Calculated properties

V_O–N complex near the a-SiO2/a-InGaZnO4 interface, 2.2 Å from interface 2 on the amorphous InGaZnO4 side; TASK (remark: one site in one model; a metastable level in HSE06; the glass itself may hold the carrier; includes a wider rearrangement of the stack; an unsure charge correction; the same calculation in HSE06 missed its lab check); Et − Ev (+2/+1), a-InGaZnO4 0.80 eV; Et − Ev (+1/0), a-InGaZnO4 0.34 eV